[r2SCAN] Fe1 Ge1 Pt2 [Fmmm]: Fe quadrupolar asymmetry parameter ηQ = 0.10